| Compound | Space group | experiment | Theory | Bulk modulus B [GPa] |
|---|---|---|---|---|
| KInTe2 | I4/mcm | - | r2SCAN+rVV10 | 22 |
| Sn2GaNi20B6 | Fm-3m, no. 225 | - | r²SCAN | 232 |
| AlP2O6NH3F | P3, no. 143 | - | r²SCAN | 47 |
| Fe12CN2 | C2/c, no. 15 | - | r²SCAN | 167 |
| GaTlCl6 | P-1, no. 2 | - | r2SCAN+rVV10 | 19 |
| Ru2MgHo2Si3 | Cmcm, no. 63 | - | r²SCAN | 114 |
| V4Al3FePb4Sr4O24 | P-43m, no. 215 | - | r²SCAN | 174 |
| Nb3Ta4Te14 | P3, no. 143 | - | r2SCAN+rVV10 | 33 |
| Ir4Be3Zn2 | I4/mmm | - | r²SCAN | 209 |
| phenacite (Be2SiO4) | - | bulk modulus = 201 GPa (phenakite, high-pressure diffraction) | r²SCAN | 191 |
| OsHfBa2O6 | Fm-3m, no. 225 | - | r²SCAN | 185 |
| ZnRuNi6 | Fm-3m, no. 225 | - | r²SCAN | 201 |